{"compound": "YZn(PO₄)(SO₄)", "space_group": "I-4m2", "method": "DFT-r2SCAN", "formation energy [eV/atom]": -2.4}
{"compound": "Ba2AsF", "space_group": "Pnma", "method": "HSE06+D3", "formation energy [eV/atom]": -2.3}
{"compound": "Ag24CAs7HS31", "space_group": "Cm", "method": "r2SCANh", "formation energy [eV/atom]": -0.1}
{"compound": "ScNi6Si4", "space_group": "P-6m2", "method": "DFT-r2SCAN", "formation energy [eV/atom]": -0.7}
{"compound": "CaYPt4Si4", "space_group": "P4mm", "method": "DFT-r2SCAN", "formation energy [eV/atom]": -1.1}
{"compound": "HfTi₂Sn₃B₂O₉N₂", "space_group": "P312", "method": "DFT-r2SCAN", "formation energy [eV/atom]": -2.3}
{"compound": "intermetallic Ru₂TiAl", "space_group": "I4/mmm", "method": "DFT-r2SCAN", "formation energy [eV/atom]": -0.8}
{"compound": "Ni5Zn3GaAs", "space_group": "R3m", "method": "r2SCAN+rVV10", "formation energy [eV/atom]": -0.2}
{"compound": "Pt₁₀As₃Te₁₇", "space_group": "P-1", "method": "DFT-r2SCAN", "formation energy [eV/atom]": -0.4}
{"compound": "intermetallic HfFePt₂", "space_group": "I4/mmm", "method": "DFT-r2SCAN", "formation energy [eV/atom]": -0.8}
{"compound": "Sc5Ti3N8", "space_group": "R-3m", "method": "r2SCAN+rVV10", "formation energy [eV/atom]": -2.2}
{"compound": "monoclinic Sr₂CdWO₆", "method": "r2SCAN+rVV10", "formation energy [eV/atom]": -2.7}